DFT results

- tetragonal Pt$_2$Ag$_3$ (101) [I4/mmm, no. 139], t$_{film}$ = 11.0 Å: DFT (r2SCAN) surface energy per unit area 1.31 J/m^2
- rammelsbergite (NiAs$_2$), (100) surface, t$_{film}$ = 11.8 Å: r²SCAN+rVV10 (remark: doubtful: it includes the strain energy of another functional's geometry) surface energy per unit area 1.56 J/m^2
- orthorhombic MgCdHgS$_3$ (010) [Imm2, no. 44], t$_{film}$ = 8.2 Å: hybrid DFT (HSE06) calculated direct band gap 2.430 eV
- tetragonal SnS (001) [P4/nmm, no. 129], t$_{film}$ = 23.0 Å: DFT (LDA) CBM depth below vacuum 3.81 eV [experimental value: SnS (Pnma): electron affinity 3.65 eV (single crystal, 300 K, XPS and IPES)]